Calculated properties

Calculations on a defect pair of the H interstitial and W substituting for Hf in baddeleyite-type hafnium oxide (charge +1, spin 1, about C1 symmetry, nucleus: Hf with 7 O at 2.03 to 2.27 Å, 3.45 Å from the atom with the most spin) with PBEsol on HSE06 geometries (remark: hardly checked against measurements for such a metal; the isotropic part lacks core polarization) yield an isotropic ¹⁷⁷Hf hyperfine coupling a of 7.12 MHz and an axial ¹⁷⁷Hf hyperfine coupling b (A∥ = a + 2b) of 0.27 MHz.
With r2SCAN with half a core hole, we obtain for an O atom (neighbours Zn at 1.99 Å (which has 3 O), Ga at 1.99 Å (5 O), Ga at 2.05 Å (5 O), In at 2.20 Å (6 O); 2.74 Å from the defect) at an O vacancy (charge 0; the missing O was bonded to 1 Ga and 2 Zn; nearest metals Ga at 1.5 Å, Zn at 1.7 Å, Zn at 1.9 Å, Ga at 2.7 Å and Ga at 2.7 Å) in amorphous InGaZnO4 (cooled at 270 K/ps) (remark: such values missed their lab check; a learned potential made the glass; includes a lasting rearrangement of the glass) a shift of the onset of the O K-edge absorption (relative to the same atom without the defect) of 0.09 eV and a shift of the centroid of the O K-edge absorption (relative to the same atom without the defect) of -0.48 eV.
Calculations on a defect pair of an O vacancy and N substituting for O in tetragonal germanium dioxide (charge 0, spin 1/2, about C2v symmetry, nucleus: O with 3 Ge at 1.87 to 1.93 Å, 1.87 Å from the atom with the most spin, mean of 4 alike) with PBEsol on HSE06 geometries (remark: this charge is never the stable one) yield an isotropic ¹⁷O hyperfine coupling a of -41.3 MHz, an axial ¹⁷O hyperfine coupling b (A∥ = a + 2b) of -4.90 MHz, a quadrupole coupling eQVzz/h of ¹⁷O of 7.47 MHz and a net spin on the atom (in its Voronoi cell) of 0.038 electrons.
Calculations on monoclinic (P21/c) ZrO2 with V on 6.25% of the cation sites and N on 3.12% of the anion sites (stress-free, one quasi-random Zr30V2O62N2 cell) with GGA-PBEsol (remark: not checked against measurements) yield a mean optical permittivity of 5.52.
With LDA, we obtain for rocksalt BaO with 2 Ba replaced by Mg in a supercell of 16 formula units (unstressed Cm phase, single quasi-random configuration, pseudocubic frame with a ≤ b ≤ c) (remark: the same calculation in r2SCAN+rVV10 missed its lab check; the cell is polar, so this may be a frozen ferroelectric's response) a soft-mode frequency along a of 130 cm-1, a soft-mode frequency along b of 130 cm-1, a soft-mode frequency along c of 109 cm-1, a soft-mode share of the ionic permittivity along a of 0.10, a soft-mode share of the ionic permittivity along b of 0.10 and a soft-mode share of the ionic permittivity along c of 0.10.
With HSE, we obtain for a defect pair of B substituting for Ga and As substituting for N in wurtzite gallium nitride (charge +1, spin 1/2, about Cs symmetry, nucleus: Ga with 3 N at 1.92 to 1.93 Å and 1 As at 2.31 Å, 2.31 Å from the atom with the most spin) (remark: the isotropic part lacks core polarization) a principal ⁶⁹Ga hyperfine value (smallest in size) of -30.1 MHz, a principal ⁶⁹Ga hyperfine value (middle in size) of -44.2 MHz and a principal ⁶⁹Ga hyperfine value (largest in size) of -44.7 MHz.
With r2SCAN+rVV10//rev-vdW-DF2, we obtain for the reaction Co(acac)2(g) + 5/3 (CH3)2NNH2(g) → Co(s) + 5/3 CH3NCH2(g) + 5/3 HCN(g) + 4 CO(g) + 13/3 CH4(g) (acac: acetylacetonate) (remark: this method missed its lab check, putting depositions too far uphill) an electronic reaction energy of 5.45 eV, a reaction free energy with each gas at 1 bar (200 °C) of -2.07 eV, a reaction free energy with each gas at 1 bar (300 °C) of -3.46 eV and a reaction free energy with each gas at 1 bar (400 °C) of -4.83 eV.
With rev-vdW-DF2, we obtain for the reaction MoHCp(CO)3* → MoH(cyclo[CCHCHCHCH])(CO)3* + H* on Mo(110) precovered with 11.4 O per nm² (1.75 nm² cell) (remark: this method missed its lab check on clean surfaces' barriers; the layer has a lower arrangement that the search missed; the barrier may be far too high, as the path may not begin at the reactant's lowest pose) an energy of the transition state relative to the gas-phase reactant of -0.54 eV.
Calculations on gaseous i-C4H10 (name: isobutane) with binary-encounter-Bethe (BEB) theory on G0W0 levels//ωB97X-D3(BJ) (remark: not checked against measurements) yield a total electron-impact ionization cross section at 100 eV of 11.7 Å², a total electron-impact ionization cross section at 200 eV of 9.20 Å², a total electron-impact ionization cross section at 500 eV of 5.34 Å² and a total electron-impact ionization cross section at 1000 eV of 3.22 Å².
Calculations on Ni(CH₂CHCH₂)₂(ads) → Ni(CH₂CHCH₂)(CH₂CCH₂)(ads) + H(ads) on Ni-terminated δ-Ni₂Si(100) (axes b < a < c), I-precovered at 4.8 nm⁻² (periodic surface cell of 1.05 square nanometres) with harmonic transition-state theory on rev-vdW-DF2 (remark: this method missed its lab check on clean surfaces' barriers; close to its periodic image, so may depend on the cell's size; the barrier may be too high, as the path starts above the reactants' lowest state; the layer rearranges into a higher form than its reference, and a lower one may exist; may be too fast, as any rise to the separated fragments isn't counted) yield a log10 of the forward rate constant in s⁻¹ (200 °C) of -2.0, a log10 of the forward rate constant in s⁻¹ (300 °C) of 0.5 and a log10 of the forward rate constant in s⁻¹ (400 °C) of 2.3.
With r²SCAN, we obtain for Cu-segregated W(001)/TiN(001) coincidence interface (0.80 nm² of interface per solute atom, surface cell ratio 8:9, relative rotation 45°, residual TiN strain -0.2% / -0.2%) (remark: this method missed its lab check; an idealized interface, with no sites tried inside the TiN) a Rice-Wang change in the work of separation per solute atom (negative if embrittling) (solute on the TiN fracture surface) of 3.15 eV and a change in the work of separation per area (solute on the TiN fracture surface) of 0.63 J/m².
With PBEsol on r2SCAN+rVV10 geometries, we obtain for an MFM capacitor at V = 0 (film: Pca21 Hf₀.₅Zr₀.₅O₂ (001), both electrodes: W (110)) (8 cation planes thick, ordered alloy, bcc W strained to fit the film, abrupt single-domain model, polarization counted from cubic fluorite, with Pt in place of the metal of the electrode's first plane at its top interface, at the bottom electrode) (remark: the same calculation in r2SCAN+rVV10 missed its lab check; an electrode reconstructed; includes any change in the interface's bonding) a change in the electron barrier on polarization switching (pointing away from the electrode minus toward it) of -0.29 eV.
With r2SCAN+rVV10, we obtain for an orthorhombic (Pca2_1) Hf₀.₅Zr₀.₅O₂(001) ferroelectric capacitor with Ti-terminated TiN(111) electrodes at zero bias (8 cation planes thick, ordered alloy, rock-salt TiN strained to fit the film, abrupt single-domain model, polarization counted from cubic fluorite, polarized from bottom to top, with one O vacancy between cation planes 5 and 6 from the bottom, on a site that is threefold in the bulk, one per 79 Å², neutral cell, planes counted from the interface that the polarization points away from) (remark: not checked against measurements; the film became distorted at an interface) a mean cation Bader charge in cation plane 7 of 2.54 e and a mean cation Bader charge in cation plane 8 of 1.96 e.
With G0W0@ωB97X-D3(BJ)//ωB97X-D3(BJ), we obtain for gaseous MoCp2(OH) (name: bis(cyclopentadienyl)(hydroxo)molybdenum) (remark: not checked against measurements) a binding energy of occupied level 7 (counted from the highest, with levels of like energy grouped) of 9.6 eV, a binding energy of occupied level 8 (counted from the highest, with levels of like energy grouped) of 9.8 eV, a binding energy of occupied level 9 (counted from the highest, with levels of like energy grouped) of 10.5 eV, a binding energy of occupied level 10 (counted from the highest, with levels of like energy grouped) of 10.8 eV, a binding energy of occupied level 11 (counted from the highest, with levels of like energy grouped) of 12.4 eV and a binding energy of occupied level 12 (counted from the highest, with levels of like energy grouped) of 13.1 eV.
With ωB97M-V/SMD//B3LYP-D4, we obtain for the first intermediate in the aqueous cleavage of the Si-O bond of Si-OH at a corner of the cage Si4O6, whose other corners bear H (a cluster model of SiO2) by acid hydrolysis with H3O⁺ (3 further explicit waters, etchant at 1 mol/L, associative path; at this point: adduct) a Si-O Wiberg bond order (bond to the leaving group) of 0.78, an intrinsic atomic orbital charge on the central Si of 1.88 e and an intrinsic atomic orbital charge on the leaving O of -0.89 e.
With harmonic transition-state theory on rev-vdW-DF2, we obtain for the reaction Al(CH3)3* → Al(CH3)2* + CH3* on Al-terminated RuAl(100) precovered with 1.2 (EtCp) per nm² (periodic surface cell of 1.61 square nanometres) (remark: this method missed its lab check on clean surfaces' barriers; the barrier may be too high, as the path starts above the reactants' lowest state; the saddle has no imaginary mode on a rigid slab; the layer rearranges into a higher form than its reference, and a lower one may exist; the search may have missed a lower arrangement of the layer; may be too fast, as any rise to the separated fragments isn't counted) a log10 of the forward rate constant in s⁻¹ (200 °C) of 7.4, a log10 of the forward rate constant in s⁻¹ (300 °C) of 8.4, a log10 of the forward rate constant in s⁻¹ (400 °C) of 9.0 and a log10 of the reaction probability per collision from the gas (300 °C, if the layer doesn't block it) of 0.0.
With ωB97X-D3(BJ), we obtain for the transition state of the gas-phase ligand exchange Cu(acac)2 + Al(C2H5)3 → Cu(C2H5)(acac) + Al(C2H5)2(acac) (doublet path, step 1 of 2; acac: acetylacetonate) a magnitude of the imaginary frequency of 109 cm-1, a Cu-Al distance (additional bond between the two reactants) of 2.57 Å, a Cu-Al Mayer bond order (additional bond between the two reactants) of 0.17, a O-Al distance (additional bond between the two reactants) of 2.28 Å, a O-Al Mayer bond order (additional bond between the two reactants) of 0.22 and a total Hirshfeld charge on the first reactant's atoms of 0.22 e.
With RPBE//rev-vdW-DF2, we obtain for the reaction Ni(EtCp)2* → Ni(EtCp)* + (EtCp)* on Al/Ni-terminated NiAl(110) precovered with 11.0 H per nm² (periodic surface cell of 1.64 square nanometres) (remark: the reactant is unbound in this method, so this means little) an activation barrier from the adsorbed reactant of 1.32 eV.
With ωB97M-V/SMD//B3LYP-D4, we obtain for the intermediate in H₃O⁺-mediated acid hydrolysis of the Si-Ge bond of Si(GeH₃)₂(OH)-GeH₃, a SiGe cluster model, in aqueous solution (3 further explicit waters, etchant at 1 mol/L, direct path with no adduct; at this point: with the bond broken and a new group on the center) an intrinsic atomic orbital charge on the central Si of 1.07 e and an intrinsic atomic orbital charge on the leaving Ge of -0.33 e.
With RPBE//rev-vdW-DF2, we obtain for CH3CH2CH2N(CH3)CH3 adsorbed on Al-terminated Ni2Al3(10-11) (remark: the same calculation in rev-vdW-DF2 missed its lab check) an adsorption energy (negative if bound) of -0.18 eV and a formation energy (against CH4(g), NH3(g) and H2(g)) of 4.58 eV.
With HISS, we obtain for Si substituted for the threefold-coordinated Al of a dangling bond backed by three N, near the interface of Si₃N₄ with the polar faces of Al₀.₂₅Ga₀.₇₅N (0.7 Å inside Al₀.₂₅Ga₀.₇₅N from interface 1, where its (0001) metal face meets Si₃N₄) (remark: one site in one model; shallow levels aren't counted; the defect moves or rebonds away from this site) a stable charge with the Fermi level at the VBM of Al0.25Ga0.75N of 2 e and a stable charge with the Fermi level at the CBM of Al0.25Ga0.75N of 0.00 e.
Calculations on an O atom (in CH3O2; bonded to H and C) of reacted HCOOH (turned into CH3O2 (with H from the slab, on Si)) on H–Si(110) (one Si–H bond per top-layer atom) (adsorption density 0.80 nm⁻²) with HSE06 ΔSCF on r2SCAN+rVV10 geometries (remark: not checked against measurements; other products may be lower) yield a core-level O 1s binding-energy shift (relative to O bonded to H and C in gaseous HCOOH) of -2.98 eV.
With r²SCAN, we obtain for an O atom (bonded to 1 In and 3 Zn; 3.03 Å from the defect) at an O vacancy holding one H (charge -1; as H on metal; the missing O was bonded to 1 In and 3 Zn; nearest metals Zn at 1.5 Å, Zn at 1.9 Å, In at 2.2 Å, Zn at 2.7 Å and Zn at 2.9 Å) in amorphous ternary oxide containing indium and zinc in a mole ratio of 1 to 3 (remark: such values missed their lab check; a learned potential made the glass; it may ionize in a larger cell; metals trap two of the electrons, and in HSE06 such forms are almost never as stable as charge +1; the sign means little, as η is near 1) a quadrupole coupling C_Q of ¹⁷O of -2.90 MHz and a field-gradient asymmetry η of 0.91.
Calculations on the reaction GeH3SiH3(g) + H* → GeH3* + SiH4(g) (exchange with a surface group; the molecule's Ge atom gives one of its own H atoms to the leaving group, and takes the surface's) at a surface Ge atom on Ge(110) surface covered with adsorbed hydrogen (1.36 nm² simulation cell) with RPBE//r2SCAN+rVV10 (remark: not checked against measurements) yield an activation barrier (from the adsorbed state) of 1.41 eV, a transition-state energy (relative to the separated reactants) of 1.58 eV, a reverse barrier (from the adsorbed products) of 1.57 eV and an overall barrier (largest rise from any state to a later one, desorption included) of 1.58 eV.
Calculations on an ordered monolayer of the thiol C11H22S (R-SH → RS* + ½ H2, R = undec-10-enyl) on clean TiN(100) with optB88-vdW on rev-vdW-DF2 geometries (remark: this kind of calculation missed its lab check) yield a packing density with the lowest energy per molecule (out of 3.2, 3.74 and 4.48) of 4.48 molecules/nm².
Calculations on Si-O bond breaking by HF in aqueous solution at the Si(OH)-O corner of a Si₄O₆ cage otherwise decorated with H, modelling SiO₂ (associative pathway, 3 additional explicit waters, etchant concentration 1 mol/L) with ωB97M-V/SMD//B3LYP-D4 (remark: this method missed its lab check) yield an electronic energy of the reactant complex relative to the separated reactants of -35.9 kJ/mol.
Calculations on CF2 adsorbed on amorphous Ta2O5 with 4.7 OH per nm² (coverage 0.79 per nm², intact) with HSE06-D3//r2SCAN+rVV10 (remark: not checked against measurements; one small patch, and a learned potential made the glass; the surface is metastable, as it has a lower form; at best metastable, as a reacted form is lower in r2SCAN+rVV10; a bond of the surface opens) yield an adsorption energy (negative if bound) of -1.36 eV.
Calculations on a defect pair of the H interstitial and C substituting for O in ordered Hf₀.₅Zr₀.₅O₂ (Pc) (O position, neighbour shell 1 Hf + 2 Zr averaging 2.11 Å, spin moment 0 μB at q = +1, 1 μB at q = 0) with r²SCAN (remark: a lower electronic state was found; one charge is never the lowest (negative U); the carrier changes its orbital on the way; one vibration describes it poorly; the host also self-traps holes; from an extrapolated curve; such barriers missed their lab check, and real ones can be far lower) yield a Marcus capture barrier (hole capture at charge 0) of 0.01 eV.
With r2SCAN ΔSCF on r2SCAN+rVV10 geometries, we obtain for a Ti atom (in Cl3Ti; bonded to 3 Cl, and to 3 O of the surface) of the adsorbed product of the step O-H* + TiCl4 → O-TiCl3* + HCl on (010)-oriented β-Ga₂O₃ with a hydroxylated surface (terminal OH: 5.8 × 10¹⁴ cm⁻², bridging OH: 5.8 × 10¹⁴ cm⁻²) (adsorption density 0.73 nm⁻²) (remark: its lab check passed, but had no case like this; its calibration, in a metal, may not carry over; the product may have lower forms; less sure, as electrons probably drifted into a level that the hole pulls down; less sure for a transition metal in a compound) a core-level Ti 2p3/2 binding energy (from the vacuum level of the adsorbate-free surface, calibrated to one measured line) of 463.42 eV.
With r2SCAN ΔSCF on HSE06 geometries, we obtain for an O atom (bonded to 1 Si at 1.70 Å, 1 Ga at 1.99 Å and 1 In at 2.14 Å; bonded to the added Si; 3.3 Å into the amorphous InGaZn4O7 from the interface) at Si on Zn's site with added H (charge +3; 3.7 Å into the amorphous InGaZn4O7 from the interface) in a stack of amorphous HfO₂/amorphous InGaZn₄O₇ heterostructure (remark: atoms' shifts narrowly missed their lab check; one small model of the interface; includes a wider rearrangement of the stack) a core-level O 1s binding-energy shift (relative to the mean line inside the amorphous InGaZn4O7 without the defect) of 2.08 eV.
Calculations on C on Ge's site in Ge4SeS3 (P-1) (an ordered alloy, on the 2i site with 2 S + 1 Se neighbours at a mean 2.47 Å) with DD-RSH-CAM yield a distance from the C atom to its nearest neighbour, S (charge +2) of 1.69 Å, a displacement of the C atom from the lattice site (charge +2) of 1.14 Å, a distance from the C atom to its nearest neighbour, S (charge +1) of 1.74 Å, a displacement of the C atom from the lattice site (charge +1) of 1.07 Å, a distance from the C atom to its nearest neighbour, S (charge 0) of 1.73 Å and a displacement of the C atom from the lattice site (charge 0) of 1.10 Å.
With rev-vdW-DF2, we obtain for the band of the Si-O stretch of O bonded to Mg and Si (one mode per cell) at the reacting site after the step Mg-O-H* + HfCl4 → Mg-O-HfCl3* + HCl (earlier: MgCp2 binds at O-H and loses Cp as CpH, then H2O replaces the grafted group's Cp with OH, releasing CpH) on SiO₂(101) (α-cristobalite, 4.9 single silanols/nm²) (slab model with a cell area of 1.6 nm²) (remark: such values missed their lab check in r2SCAN+rVV10; the product may have lower forms) a harmonic wavenumber of 1076 cm-1.